Simulation summary

When a (310)-oriented surface of Hf3ZrN4 [Pm-3m] is calculated with r²SCAN, the surface energy σ is 2.2 J/m2.